Computed values

compound	symmetry	case	functional	remark	net spin moment [μ_B/atom]
ZrTa2Fe3	P4/mmm	-1.2% biaxial strain in the (001) plane	MN15-L	doubtful	0.22
FeGe₂F₆	P1̄, #2	-2% (001) biaxial strain	vdW-DF-C09	-	0.44